DFT results

| compound | system | theory | remark | reaction energy ΔE for taking up the ligand [eV] |
|---|---|---|---|---|
| 6-fold site of α-AlF3(01-12) | reaction Al(Me2amd)2* + F* + H(Me2amd)(g) → Al(Me2amd)3* + HF(g) (Me2amd = N,N'-dimethylacetamidinate) at a top Al atom (originally bonded to 6 F), 1.92 nm² surface cell | RPBE//r2SCAN+rVV10 | not checked against measurements; a state may be metastable | 1.42 |
| m-HfO2(-111) fluorinated to 18.3 F per nm² | reaction Hf* + F* + Hdmae(g) → Hf(dmae)* + HF(g) (dmae = 2-dimethylaminoethoxide) at a top Hf atom (originally bonded to 6 F; already out on the surface, 6.3 Å from its lattice site), 1.31 nm² cell of a rebuilt version of the surface | rev-vdW-DF2//r2SCAN+rVV10 | not checked against measurements; the surface has many rebuilt forms, and lower ones may exist; the surface is metastable, as it has a lower form | -0.48 |
| GaN(0001) with 3 Cl per 4 outermost Ga atoms | reaction Ga(OCH3)* + Cl* + CH3OH(g) → Ga(OCH3)2* + HCl(g) at a top Ga atom (originally bonded to 3 N and 2 Cl), 1.05 nm² surface cell | HSE06-D3(BJ)//r2SCAN+rVV10 | not checked against measurements; a state may be metastable; the polar slab has an unscreened field | 0.35 |
| ZnF2(110) | reaction Zn* + F* + Hdmae(g) → Zn(dmae)* + HF(g) (dmae = 2-dimethylaminoethoxide) at a top Zn atom (originally bonded to 5 F), 1.65 nm² surface cell | HSE06-D3(BJ)//r2SCAN+rVV10 | not checked against measurements | -1.08 |
| fluorinated rutile SnO2(110) slab with 9.3 surface F per nm² | reaction Sn(CH3)2* + F* + CH4(g) → Sn(CH3)3* + HF(g) at a top Sn atom (originally bonded to 5 O and 1 F), 1.29 nm² surface cell | r2SCAN+rVV10 | not checked against measurements; a state may be metastable; sensitive to the slab's thickness | 1.56 |
| Ni(111) (one adatom) | reaction Ni* + CH3COOH(g) → Ni(CH3COO)* + 0.5 H2(g) at the added Ni atom (originally bonded to 3 Ni), 1.30 nm² surface cell | rev-vdW-DF2//r2SCAN+rVV10 | not checked against measurements | -1.28 |
| a-SiO2, 1.4 free OH per square nanometre | reaction Si(CH3COO)2* + CH3COOH(g) → Si(CH3COO)3* + H* (on O) at a top Si atom (originally bonded to 4 O), 1.45 nm² surface cell | HSE06-D3(BJ)//r2SCAN+rVV10 | not checked against measurements; a state may be metastable; another Si also takes a fifth neighbour, which the equation doesn't show; one patch of a glass that a learned potential made; the site is in a strained three-membered ring; the surface is metastable, as it has a lower form | -0.85 |
| amorphous ZrF4 | reaction Zr* + CO(g) → Zr(CO)* at a top Zr atom (originally bonded to 6 F), 1.39 nm² surface cell | r2SCAN+rVV10 | not checked against measurements; one site of one small amorphous model | -0.38 |